Simulation summary

The (11-20) face of InGa2As2Sb (space group P3m1) (slab thickness = 4.3 Å) was studied in HSE06+D3(BJ), where its electron affinity equals 3.5 eV. The (100) surface of HfO2 (space group P42/nmc) (8.8 Å film) was studied in DFT (LDA), where its electron affinity equals 2.1 eV. Measurements on HfO2 (phase not stated) find an electron affinity of 2.7 eV.